Task: estimate the r2SCAN result for In₃Au₈La₃ (Immm, No. 71).
Answer: density of states at the Fermi energy including spin-orbit interaction 0.49 per eV per atom

Task: estimate the r²SCAN+rVV10 result for Sn4Bi (P21/c).
Answer: density of states at the Fermi energy including spin-orbit interaction 0.49 per eV per atom

Q: What does r2SCAN give for Al₄AuSr₂Si₃ (P-4m2, No. 115)?
A: The density of states at the Fermi energy including spin-orbit interaction is 0.25 per eV per atom.

Q: What does r2SCAN give for Pd₆MnSb (P4/mmm, No. 123)?
A: The density of states at the Fermi energy including spin-orbit interaction is 0.50 per eV per atom.

Task: estimate the r²SCAN+rVV10 result for Y₂SbTe (R-3m, No. 166).
Answer: density of states at the Fermi energy including spin-orbit interaction 0.39 per eV per atom

Q: What does r2SCAN give for Ga₂Ir₂MnTi₂Mg (P-4m2, No. 115)?
A: The density of states at the Fermi energy including spin-orbit interaction is 0.09 per eV per atom.

Task: estimate the r2SCAN result for Bi₂Ti₄Hf₃ (C2/m, No. 12).
Answer: density of states at the Fermi energy including spin-orbit interaction 0.69 per eV per atom

Task: estimate the r2SCAN result for PtRh₂Sr₆ (P-31m, No. 162).
Answer: density of states at the Fermi energy including spin-orbit interaction 0.46 per eV per atom